Computed values

Q: What does r2SCAN give for rhombohedral HfTiC2 in #166?
A: The charge-current spin polarization Pj (majority spin positive) is 0.00 %, the smallest principal plasma frequency is 3.74 eV, the maximum directional plasma frequency ωp,max is 3.89 eV, the bulk resistivity times mean free path, ρ0λ is 25.1 10⁻¹⁶ Ω m², the resistivity × electron MFP, best axis is 23.4 10⁻¹⁶ Ω m² and the resistivity scaling figure of merit ρ0 × λ (worst axis) is 26.0 10⁻¹⁶ Ω m².

Q: What does r2SCAN+rVV10 give for trigonal RbHfSe2 in #164?
A: The charge-current spin polarization Pj (majority spin positive) is 0.00 %, the r.m.s. velocity on the Fermi surface is 5.18 10⁵ m/s, the smallest principal plasma frequency is 1.64 eV, the bulk resistivity times mean free path, ρ0λ is 21.5 10⁻¹⁶ Ω m², the resistivity × electron MFP, best axis is 15.9 10⁻¹⁶ Ω m² and the resistivity scaling figure of merit ρ0 × λ (worst axis) is 75.4 10⁻¹⁶ Ω m².

Q: What does r2SCAN give for orthorhombic HfGe in #62?
A: The charge-current spin polarization Pj (majority spin positive) is 0.00 %, the smallest principal plasma frequency is 2.44 eV, the maximum directional plasma frequency ωp,max is 2.66 eV, the bulk resistivity times mean free path, ρ0λ is 41.4 10⁻¹⁶ Ω m², the resistivity × electron MFP, best axis is 38.4 10⁻¹⁶ Ω m² and the resistivity scaling figure of merit ρ0 × λ (worst axis) is 45.5 10⁻¹⁶ Ω m².

Q: What does r2SCAN give for hexagonal NbFeB in #189?
A: The charge-current spin polarization Pj (majority spin positive) is -13 %, the smallest principal plasma frequency is 1.79 eV, the maximum directional plasma frequency ωp,max is 2.89 eV, the bulk resistivity times mean free path, ρ0λ is 26.0 10⁻¹⁶ Ω m², the resistivity × electron MFP, best axis is 16.7 10⁻¹⁶ Ω m² and the resistivity scaling figure of merit ρ0 × λ (worst axis) is 36.0 10⁻¹⁶ Ω m².

Task: estimate the r2SCAN result for orthorhombic Sr2AuN in #63.
Answer: charge-current spin polarization Pj (majority spin positive) 0.00 %, smallest principal plasma frequency 0.40 eV, maximum directional plasma frequency ωp,max 1.08 eV, bulk resistivity times mean free path, ρ0λ 235.4 10⁻¹⁶ Ω m², resistivity × electron MFP, best axis 156.2 10⁻¹⁶ Ω m² and resistivity scaling figure of merit ρ0 × λ (worst axis) 768.7 10⁻¹⁶ Ω m²

Task: estimate the r2SCAN+rVV10 result for orthorhombic NaPb4S5 in #71.
Answer: charge-current spin polarization Pj (majority spin positive) 0.00 %, r.m.s. velocity on the Fermi surface 4.03 10⁵ m/s, smallest principal plasma frequency 1.54 eV, bulk resistivity times mean free path, ρ0λ 34.6 10⁻¹⁶ Ω m², resistivity × electron MFP, best axis 17.8 10⁻¹⁶ Ω m² and resistivity scaling figure of merit ρ0 × λ (worst axis) 79.9 10⁻¹⁶ Ω m²

Task: estimate the r2SCAN result for orthorhombic ZrPdSi in #62.
Answer: charge-current spin polarization Pj (majority spin positive) 0.00 %, smallest principal plasma frequency 0.95 eV, maximum directional plasma frequency ωp,max 1.24 eV, bulk resistivity times mean free path, ρ0λ 150.5 10⁻¹⁶ Ω m², resistivity × electron MFP, best axis 114.7 10⁻¹⁶ Ω m² and resistivity scaling figure of merit ρ0 × λ (worst axis) 188.7 10⁻¹⁶ Ω m²

Task: estimate the r2SCAN+rVV10 result for cubic Rb2HgAsI6 in #225.
Answer: charge-current spin polarization Pj (majority spin positive) 0.00 %, r.m.s. velocity on the Fermi surface 7.57 10⁵ m/s, smallest principal plasma frequency 2.77 eV, bulk resistivity times mean free path, ρ0λ 51.1 10⁻¹⁶ Ω m², resistivity × electron MFP, best axis 51.1 10⁻¹⁶ Ω m² and resistivity scaling figure of merit ρ0 × λ (worst axis) 51.1 10⁻¹⁶ Ω m²

Q: What does r2SCAN give for orthorhombic YRuCu in #62?
A: The charge-current spin polarization Pj (majority spin positive) is 0.00 %, the smallest principal plasma frequency is 1.27 eV, the maximum directional plasma frequency ωp,max is 2.00 eV, the bulk resistivity times mean free path, ρ0λ is 45.6 10⁻¹⁶ Ω m², the resistivity × electron MFP, best axis is 34.9 10⁻¹⁶ Ω m² and the resistivity scaling figure of merit ρ0 × λ (worst axis) is 63.0 10⁻¹⁶ Ω m².

Task: estimate the r2SCAN result for cubic MgAu3 in #221.
Answer: charge-current spin polarization Pj (majority spin positive) 0.00 %, smallest principal plasma frequency 8.52 eV, maximum directional plasma frequency ωp,max 8.52 eV, bulk resistivity times mean free path, ρ0λ 8.8 10⁻¹⁶ Ω m², resistivity × electron MFP, best axis 8.8 10⁻¹⁶ Ω m² and resistivity scaling figure of merit ρ0 × λ (worst axis) 8.8 10⁻¹⁶ Ω m²

Q: What does r2SCAN+rVV10 give for InSn2S4 in C2/m?
A: The charge-current spin polarization Pj (majority spin positive) is 0.00 %, the r.m.s. velocity on the Fermi surface is 4.37 10⁵ m/s, the smallest principal plasma frequency is 1.63 eV, the bulk resistivity times mean free path, ρ0λ is 39.7 10⁻¹⁶ Ω m², the resistivity × electron MFP, best axis is 21.2 10⁻¹⁶ Ω m² and the resistivity scaling figure of merit ρ0 × λ (worst axis) is 83.8 10⁻¹⁶ Ω m².

Task: estimate the r2SCAN result for tetragonal CsBa2Bi2O7 in #139.
Answer: charge-current spin polarization Pj (majority spin positive) 0.00 %, smallest principal plasma frequency 0.41 eV, maximum directional plasma frequency ωp,max 2.65 eV, bulk resistivity times mean free path, ρ0λ 64.4 10⁻¹⁶ Ω m², resistivity × electron MFP, best axis 44.8 10⁻¹⁶ Ω m² and resistivity scaling figure of merit ρ0 × λ (worst axis) 532.3 10⁻¹⁶ Ω m²

Q: What does r2SCAN give for Hf4NbN4 in I4/m?
A: The charge-current spin polarization Pj (majority spin positive) is 0.00 %, the smallest principal plasma frequency is 2.77 eV, the maximum directional plasma frequency ωp,max is 4.24 eV, the bulk resistivity times mean free path, ρ0λ is 17.6 10⁻¹⁶ Ω m², the resistivity × electron MFP, best axis is 14.2 10⁻¹⁶ Ω m² and the resistivity scaling figure of merit ρ0 × λ (worst axis) is 33.6 10⁻¹⁶ Ω m².

Task: estimate the r2SCAN result for B31 nickel monosilicide.
Answer: charge-current spin polarization Pj (majority spin positive) 0.00 %, smallest principal plasma frequency 5.01 eV, maximum directional plasma frequency ωp,max 5.71 eV, bulk resistivity times mean free path, ρ0λ 12.8 10⁻¹⁶ Ω m², resistivity × electron MFP, best axis 10.8 10⁻¹⁶ Ω m² and resistivity scaling figure of merit ρ0 × λ (worst axis) 14.9 10⁻¹⁶ Ω m²

Task: estimate the r2SCAN result for rhombohedral Li2Pt3Ge in #166.
Answer: charge-current spin polarization Pj (majority spin positive) 0.00 %, smallest principal plasma frequency 4.10 eV, maximum directional plasma frequency ωp,max 4.17 eV, bulk resistivity times mean free path, ρ0λ 19.7 10⁻¹⁶ Ω m², resistivity × electron MFP, best axis 19.4 10⁻¹⁶ Ω m² and resistivity scaling figure of merit ρ0 × λ (worst axis) 20.2 10⁻¹⁶ Ω m²

Task: estimate the r2SCAN result for cubic Ta3Al in #223.
Answer: charge-current spin polarization Pj (majority spin positive) 0.00 %, smallest principal plasma frequency 4.60 eV, maximum directional plasma frequency ωp,max 4.60 eV, bulk resistivity times mean free path, ρ0λ 8.1 10⁻¹⁶ Ω m², resistivity × electron MFP, best axis 8.1 10⁻¹⁶ Ω m² and resistivity scaling figure of merit ρ0 × λ (worst axis) 8.1 10⁻¹⁶ Ω m²

Q: What does r2SCAN give for orthorhombic Pd3Ag in #65?
A: The charge-current spin polarization Pj (majority spin positive) is -4 %, the smallest principal plasma frequency is 5.83 eV, the maximum directional plasma frequency ωp,max is 6.61 eV, the bulk resistivity times mean free path, ρ0λ is 7.5 10⁻¹⁶ Ω m², the resistivity × electron MFP, best axis is 6.4 10⁻¹⁶ Ω m² and the resistivity scaling figure of merit ρ0 × λ (worst axis) is 9.0 10⁻¹⁶ Ω m².

Q: What does r2SCAN give for orthorhombic BaHg2Bi in #62?
A: The charge-current spin polarization Pj (majority spin positive) is 0.00 %, the smallest principal plasma frequency is 2.13 eV, the maximum directional plasma frequency ωp,max is 3.53 eV, the bulk resistivity times mean free path, ρ0λ is 34.8 10⁻¹⁶ Ω m², the resistivity × electron MFP, best axis is 22.0 10⁻¹⁶ Ω m² and the resistivity scaling figure of merit ρ0 × λ (worst axis) is 54.5 10⁻¹⁶ Ω m².

Q: What does r2SCAN give for tetragonal Pd4Au3Al in #139?
A: The charge-current spin polarization Pj (majority spin positive) is 0.00 %, the smallest principal plasma frequency is 4.36 eV, the maximum directional plasma frequency ωp,max is 4.52 eV, the bulk resistivity times mean free path, ρ0λ is 21.8 10⁻¹⁶ Ω m², the resistivity × electron MFP, best axis is 21.7 10⁻¹⁶ Ω m² and the resistivity scaling figure of merit ρ0 × λ (worst axis) is 22.0 10⁻¹⁶ Ω m².

Task: estimate the r2SCAN result for C15 HfNi2 in #227.
Answer: charge-current spin polarization Pj (majority spin positive) 0.00 %, smallest principal plasma frequency 3.12 eV, maximum directional plasma frequency ωp,max 3.12 eV, bulk resistivity times mean free path, ρ0λ 15.6 10⁻¹⁶ Ω m², resistivity × electron MFP, best axis 15.6 10⁻¹⁶ Ω m² and resistivity scaling figure of merit ρ0 × λ (worst axis) 15.6 10⁻¹⁶ Ω m²

Task: estimate the r2SCAN+rVV10 result for orthorhombic CdBi2 in #58.
Answer: charge-current spin polarization Pj (majority spin positive) 0.00 %, r.m.s. velocity on the Fermi surface 9.30 10⁵ m/s, smallest principal plasma frequency 4.60 eV, bulk resistivity times mean free path, ρ0λ 14.6 10⁻¹⁶ Ω m², resistivity × electron MFP, best axis 9.4 10⁻¹⁶ Ω m² and resistivity scaling figure of merit ρ0 × λ (worst axis) 22.2 10⁻¹⁶ Ω m²

Q: What does r2SCAN give for IrPt2Au in P4/mmm?
A: The charge-current spin polarization Pj (majority spin positive) is 0.00 %, the smallest principal plasma frequency is 4.45 eV, the maximum directional plasma frequency ωp,max is 6.11 eV, the bulk resistivity times mean free path, ρ0λ is 8.4 10⁻¹⁶ Ω m², the resistivity × electron MFP, best axis is 7.0 10⁻¹⁶ Ω m² and the resistivity scaling figure of merit ρ0 × λ (worst axis) is 14.3 10⁻¹⁶ Ω m².

Q: What does r2SCAN give for cubic Sr3Ge4O12 in #229?
A: The charge-current spin polarization Pj (majority spin positive) is -93 %, the smallest principal plasma frequency is 2.04 eV, the maximum directional plasma frequency ωp,max is 2.04 eV, the bulk resistivity times mean free path, ρ0λ is 30.6 10⁻¹⁶ Ω m², the resistivity × electron MFP, best axis is 30.6 10⁻¹⁶ Ω m² and the resistivity scaling figure of merit ρ0 × λ (worst axis) is 30.6 10⁻¹⁶ Ω m².

Q: What does r2SCAN give for monoclinic Pd5Se4 in #14?
A: The charge-current spin polarization Pj (majority spin positive) is 0.00 %, the smallest principal plasma frequency is 2.49 eV, the maximum directional plasma frequency ωp,max is 2.91 eV, the bulk resistivity times mean free path, ρ0λ is 25.9 10⁻¹⁶ Ω m², the resistivity × electron MFP, best axis is 23.1 10⁻¹⁶ Ω m² and the resistivity scaling figure of merit ρ0 × λ (worst axis) is 30.2 10⁻¹⁶ Ω m².

Task: estimate the r2SCAN+rVV10 result for monoclinic Nb2PdSe6 in #12.
Answer: charge-current spin polarization Pj (majority spin positive) 0.00 %, r.m.s. velocity on the Fermi surface 4.05 10⁵ m/s, smallest principal plasma frequency 0.44 eV, bulk resistivity times mean free path, ρ0λ 64.1 10⁻¹⁶ Ω m², resistivity × electron MFP, best axis 26.7 10⁻¹⁶ Ω m² and resistivity scaling figure of merit ρ0 × λ (worst axis) 804.0 10⁻¹⁶ Ω m²

Q: What does r2SCAN give for orthorhombic ScPtAl in #62?
A: The charge-current spin polarization Pj (majority spin positive) is 0.00 %, the smallest principal plasma frequency is 2.83 eV, the maximum directional plasma frequency ωp,max is 4.23 eV, the bulk resistivity times mean free path, ρ0λ is 17.9 10⁻¹⁶ Ω m², the resistivity × electron MFP, best axis is 14.8 10⁻¹⁶ Ω m² and the resistivity scaling figure of merit ρ0 × λ (worst axis) is 29.9 10⁻¹⁶ Ω m².

Task: estimate the r2SCAN result for tetragonal ZrTa2N in #129.
Answer: charge-current spin polarization Pj (majority spin positive) 0.00 %, smallest principal plasma frequency 3.84 eV, maximum directional plasma frequency ωp,max 4.84 eV, bulk resistivity times mean free path, ρ0λ 11.6 10⁻¹⁶ Ω m², resistivity × electron MFP, best axis 10.6 10⁻¹⁶ Ω m² and resistivity scaling figure of merit ρ0 × λ (worst axis) 14.4 10⁻¹⁶ Ω m²

Q: What does r2SCAN give for tetragonal Hf4NiP in #97?
A: The charge-current spin polarization Pj (majority spin positive) is 0.00 %, the smallest principal plasma frequency is 2.66 eV, the maximum directional plasma frequency ωp,max is 3.12 eV, the bulk resistivity times mean free path, ρ0λ is 16.1 10⁻¹⁶ Ω m², the resistivity × electron MFP, best axis is 14.7 10⁻¹⁶ Ω m² and the resistivity scaling figure of merit ρ0 × λ (worst axis) is 16.8 10⁻¹⁶ Ω m².

Q: What does r2SCAN+rVV10 give for tetragonal GaSnBi in #107?
A: The charge-current spin polarization Pj (majority spin positive) is 0.00 %, the r.m.s. velocity on the Fermi surface is 13.72 10⁵ m/s, the smallest principal plasma frequency is 7.19 eV, the bulk resistivity times mean free path, ρ0λ is 8.7 10⁻¹⁶ Ω m², the resistivity × electron MFP, best axis is 7.3 10⁻¹⁶ Ω m² and the resistivity scaling figure of merit ρ0 × λ (worst axis) is 13.6 10⁻¹⁶ Ω m².

Q: What does r2SCAN give for hexagonal NaTc3As2 in #191?
A: The charge-current spin polarization Pj (majority spin positive) is 0.00 %, the smallest principal plasma frequency is 2.62 eV, the maximum directional plasma frequency ωp,max is 3.85 eV, the bulk resistivity times mean free path, ρ0λ is 18.1 10⁻¹⁶ Ω m², the resistivity × electron MFP, best axis is 12.9 10⁻¹⁶ Ω m² and the resistivity scaling figure of merit ρ0 × λ (worst axis) is 22.7 10⁻¹⁶ Ω m².

Q: What does r2SCAN give for CaZnGa4 in Cmcm?
A: The charge-current spin polarization Pj (majority spin positive) is 0.00 %, the smallest principal plasma frequency is 4.71 eV, the maximum directional plasma frequency ωp,max is 5.96 eV, the bulk resistivity times mean free path, ρ0λ is 15.8 10⁻¹⁶ Ω m², the resistivity × electron MFP, best axis is 13.2 10⁻¹⁶ Ω m² and the resistivity scaling figure of merit ρ0 × λ (worst axis) is 18.9 10⁻¹⁶ Ω m².

Task: estimate the r2SCAN result for MoBe3 in R-3m.
Answer: charge-current spin polarization Pj (majority spin positive) 0.00 %, smallest principal plasma frequency 3.21 eV, maximum directional plasma frequency ωp,max 4.00 eV, bulk resistivity times mean free path, ρ0λ 19.4 10⁻¹⁶ Ω m², resistivity × electron MFP, best axis 17.5 10⁻¹⁶ Ω m² and resistivity scaling figure of merit ρ0 × λ (worst axis) 24.8 10⁻¹⁶ Ω m²